Simulation summary

Crystal	Symmetry	System	Theory	Remark	Result
ordered Ge0.25Si0.75	R3m, no. 160	-2.4% uniaxial strain along [0001]	GFN1-xTB (tight binding)	doubtful: the gap is so narrow that the bands may be inverted	mean electron mass 0.32 electron masses
LaCrTeO6	P-31m	-	r2SCAN	-	volume 13.9 Å³ per atom